DFT results

1. structural model 2 of the Si(111)/SiO2 interface, Si dangling bond (backed by three Si, a centre of the Pb family) near the interface, 1.1 Å deep in Si, measured from interface 2: HISS (remark: one site in one model; the same calculation in HSE06 failed its lab check) +1/0 trap level above the silicon valence band edge 0.23 eV, 0/-1 trap level above the silicon valence band edge 1.33 eV